First-principles data

* Sc3GaO6 [P-3m1]: PBEsol formation energy from the elements -3.0 eV atom⁻¹
* Sr2CuO2Cl [No. 166]: r2SCAN+rVV10 formation energy from the elements -2.4 eV atom⁻¹
* CaScTeSe [No. 160]: PBEsol formation energy from the elements -1.6 eV atom⁻¹
* Au2AsPSe8 [No. 1]: LDA (remark: doubtful: it includes the strain energy of another functional's geometry) formation energy from the elements 0.1 eV atom⁻¹
* BaCaSr2Au8 [No. 12]: PBEsol formation energy from the elements -0.7 eV atom⁻¹
* K2AcLaSe4 [No. 10]: PBEsol formation energy from the elements -1.8 eV atom⁻¹
* MgTi2C [No. 166]: RPA@r2SCAN formation energy from the elements -0.5 eV atom⁻¹
* TiSnPt2S7Te [No. 8]: r2SCAN formation energy from the elements -0.7 eV atom⁻¹
* Pb2Sb2STe4 [No. 160]: rVV10 formation energy from the elements -0.2 eV atom⁻¹
* NbTaS3Te [No. 156]: HSE06+D3(BJ) formation energy from the elements -1.0 eV atom⁻¹
* GaB2P3 [No. 44]: PBEsol formation energy from the elements -0.3 eV atom⁻¹
* Ga3AlSbP2N [No. 25]: MACE-MPA-0 (machine-learned potential) formation energy from the elements -0.3 eV atom⁻¹
* Pt3Zn2Sb [No. 164]: OFR2 formation energy from the elements -0.3 eV atom⁻¹
* SrBaNBr [No. 166]: r2SCAN formation energy from the elements -1.5 eV atom⁻¹
* ordered TiIn0.5Ga0.5 [No. 123]: optB86b-vdW formation energy from the elements -0.3 eV atom⁻¹
* ordered TaGe0.5Si1.5 [No. 129]: r2SCAN+D3(BJ)-ATM+SOC formation energy from the elements -0.3 eV atom⁻¹
* KSbTe2 [No. 166]: PET-OMAD-S+D3(BJ) (machine-learned potential) formation energy from the elements -0.5 eV atom⁻¹
* AgAu3Sn [No. 8]: r2SCAN formation energy from the elements 0.0 eV atom⁻¹
* Na3CdF6 [No. 146]: r2SCAN formation energy from the elements -2.5 eV atom⁻¹
* TiTaW2Si2 [No. 42]: HSE06 formation energy from the elements -0.5 eV atom⁻¹
* ordered Cd0.4Hg0.6Te [No. 160]: SevenNet-l3i5 (machine-learned potential) formation energy from the elements -0.3 eV atom⁻¹
* MoAu3 [No. 59]: PET-OMat-S (machine-learned potential) formation energy from the elements 0.3 eV atom⁻¹
* ZrTaMo2 [No. 225]: PET-OMAD-S (machine-learned potential) formation energy from the elements 0.0 eV atom⁻¹
* CsMgRhCl6 [No. 149]: r2SCAN+D3(BJ) formation energy from the elements -1.7 eV atom⁻¹
* AgCu2Ga [No. 187]: PBEsol formation energy from the elements 0.0 eV atom⁻¹
* ilmenite-type zinc metagermanate [No. 148]: r2SCAN formation energy from the elements -1.8 eV atom⁻¹
* ordered In0.375Ga0.625Sb [No. 156]: r2SCAN formation energy from the elements -0.2 eV atom⁻¹
* full-Heusler HfCo2Sn: vdW-DF-cx formation energy from the elements -0.4 eV atom⁻¹
* Ca2Zn2SiGe [P-6m2]: HSE06 formation energy from the elements -0.5 eV atom⁻¹
* Sn4S2SeTe [No. 12]: r2SCAN formation energy from the elements -0.4 eV atom⁻¹
* TaRuNiCu [Pmmm]: AM05 formation energy from the elements -0.2 eV atom⁻¹
* LiAu5Al [No. 123]: PET-OMat-S (machine-learned potential) formation energy from the elements -0.4 eV atom⁻¹